Formula & Symmetry & Theory & Wavelength (dip in reflectance) [nm] & Reflectance (dip in reflectance) [%] \\
\hline
DyMoC2 & Pnma & DFT (r2SCAN) & 490 & 45 \\